Mn2O3 (R-3) by HSE06 → energy of formation -1.83 eV/atom; vs experimental value: Mn2O3 (cubic, Ia-3): formation enthalpy -959 kJ/mol
NaPO3 (P21/c) by HSE06 → calculated least direct gap 7.32 eV
tetragonal Pt2SeI2 (I-4m2) by HSE06 → calculated least direct gap 1.77 eV
triclinic Cu4SiAs3P5 (P-1) by HSE06 → calculated band gap 1.59 eV
monoclinic MnGaF6 (P2/m) by r²SCAN+U (remark: the magnetic order is undecided) → net moment 0.50 μB/atom
trigonal Sr5Pb2S2I10 (P3m1) by r²SCAN+rVV10 → density 4.76 g/cm³, cohesive energy 3.57 eV/atom
EuSbO4 (C2/c) by r2SCAN → calculated least direct gap 0.55 eV
orthorhombic Ti3Nb3Sn2 (C2221) by PBE → energy of formation -0.24 eV/atom